C12H12CoN4O4 [#15] / r2SCAN+rVV10 / mean field temperature: 45 K / Curie Weiss temperature: -46 K